Calculated properties

formula	symmetry	system	functional	result
Fe1 Mn1 Te2	P4̄m2, no. 115	-	vdW-DF-cx	density of states within about 0.2 eV of the Fermi level 0.528 states/eV per atom; mean Fermi velocity 3.695 10⁵ m/s; spin polarisation near the Fermi level 26.97 %; largest spin moment on one atom 2.161 μB
B2 PdCu	Pm3̄m, no. 221	under 8 GPa	HSE06	density of states within about 0.2 eV of the Fermi level 0.221 states/eV per atom; mean Fermi velocity 8.794 10⁵ m/s
NbCoGa2	P4/mmm	-1% uniaxial strain along [100]	HSE12s	density of states within about 0.2 eV of the Fermi level 0.388 states/eV per atom; spin polarisation near the Fermi level -34.43 %; largest spin moment on one atom 1.908 μB
Co2 W1	Cmcm, no. 63	-	r²SCAN	density of states within about 0.2 eV of the Fermi level 0.995 states/eV per atom